With DFT-r2SCAN, we obtain for InZnAu2Sr (I-4m2) a real part of the dielectric function at 633 nm of -14 and an imaginary part of the dielectric constant at a wavelength of 633 nm of 16. Calculations on V5P3 (P63/mcm) with DFT-r2SCAN yield a real part of the dielectric function at 633 nm of 0.88 and an imaginary part of the dielectric constant at a wavelength of 633 nm of 27. Calculations on NbHfSi2P2 (P4mm) with DFT-r2SCAN yield a real part of the dielectric function at 633 nm of 14 and an imaginary part of the dielectric constant at a wavelength of 633 nm of 13. Calculations on CoZr3 (Pnma) with DFT-r2SCAN yield a real part of the dielectric function at 633 nm of -1.3 and an imaginary part of the dielectric constant at a wavelength of 633 nm of 24. With DFT-r2SCAN, we obtain for Pd5BaGe3 (Cmcm) a real part of the dielectric function at 633 nm of -3.0 and an imaginary part of the dielectric constant at a wavelength of 633 nm of 16. Calculations on AlAuTi4C2 (P-6m2) with DFT-r2SCAN yield a real part of the dielectric function at 633 nm of 3.8 and an imaginary part of the dielectric constant at a wavelength of 633 nm of 15. With DFT-r2SCAN, we obtain for Cr2C (Pnnm) a real part of the dielectric function at 633 nm of -3.2 and an imaginary part of the dielectric constant at a wavelength of 633 nm of 29. With DFT-r2SCAN, we obtain for CuCaP (P-6m2) a real part of the dielectric function at 633 nm of 16 and an imaginary part of the dielectric constant at a wavelength of 633 nm of 6.4. Calculations on Al3Pt4ScLa2 (P-4m2) with DFT-r2SCAN yield a real part of the dielectric function at 633 nm of -2.0 and an imaginary part of the dielectric constant at a wavelength of 633 nm of 14. With DFT-r2SCAN, we obtain for Ag5Pd6Sb (Immm) a real part of the dielectric function at 633 nm of -8.8 and an imaginary part of the dielectric constant at a wavelength of 633 nm of 16. With DFT-r2SCAN, we obtain for Ni3MoCa2P4 (P-4m2) a real part of the dielectric function at 633 nm of 1.0 and an imaginary part of the dielectric constant at a wavelength of 633 nm of 20. Calculations on GaAuAg2 (Pnma) with DFT-r2SCAN yield a real part of the dielectric function at 633 nm of -14 and an imaginary part of the dielectric constant at a wavelength of 633 nm of 14.